{"compound": "Cd2La3In", "space_group": "P4/mmm, tetragonal", "method": "r2SCAN+rVV10", "remark": "doubtful: the average over energy may be far from the value at the Fermi level itself, and can even change the other way", "electronic density of states near the Fermi level (within about 0.2 eV) [states/eV per atom]": 1.185}
{"compound": "Y2PtTe", "space_group": "R-3m, rhombohedral", "method": "r²SCAN", "softest optical mode frequency at q = 0 (negative if unstable) [cm^-1]": 89.36, "phonon contribution to the basal-plane electrical resistivity at 300 K [micro-ohm cm]": 78.59, "phonon contribution to the c-axis resistivity at 300 K [micro-ohm cm]": 58.53, "electron-phonon interaction constant lambda": 0.570, "electronic mean free path at T = 300 K [nm]": 4.661}
{"compound": "Mg2Zn5S7", "space_group": "R3m, rhombohedral", "method": "HSE06", "calculated VBM–CBM gap [eV]": 3.51}
{"compound": "MgSnF6", "space_group": "Fm-3m, cubic", "method": "GGA-PBEsol", "conduction-band effective mass [m0]": 0.61}
{"compound": "GeSiC", "space_group": "P3m1, trigonal", "system": "P = 6 GPa", "method": "r²SCAN", "unit cell dimension a [Å]": 3.286, "c-axis length [Å]": 8.607, "ρ [g/cc]": 4.651, "mean nearest-neighbor separation [Å]": 1.941, "shortest Si nearest-neighbour distance [Å]": 1.879, "maximum distance from Si to its first-shell neighbors [Å]": 1.974}
{"compound": "Co4Ni", "space_group": "Immm, orthorhombic", "system": "+2.4% equibiaxial strain in (100)", "method": "PET-OMat-S (machine-learned potential)", "softest optical mode frequency at q = 0 (negative if unstable) [cm^-1]": 107.6}
{"compound": "PtCu2Al", "space_group": "F-43m", "method": "SevenNet-0 (machine-learned potential)", "second-order elastic constant C11 [GPa]": 150.8, "second-order elastic constant C12 [GPa]": 172.6, "second-order elastic constant C44 [GPa]": 58.52}
{"compound": "PdAg2Sn4", "space_group": "R-3m, rhombohedral", "method": "r²SCAN", "ρ [g/cc]": 8.140, "mean nearest-neighbor separation [Å]": 2.782, "unit cell dimension a [Å]": 4.391, "c-axis length [Å]": 29.21, "⟨d⟩ from the Ag site to its 8 NNs [Å]": 2.908}